First-principles data

According to r2SCAN+rVV10//rev-vdW-DF2, the reaction CCHCHCHC* + O* → CCHCHCC* + OH* on the Ru(10-15) surface (remark: not checked against measurements) has a ΔE of reaction with adsorbates at infinite separation of 0.55 eV.